DFT results

We ran r²SCAN on potassium sodium chromium oxide (K3NaCr2O8) (P-3m1) (6 GPa) and found that its volume change is -11.65 %.

We ran GGA-PBE on Hf2Pb2N3F3 (Pmmm) (16 GPa) and found that its average volume per atom is 13.7 Å³ per atom.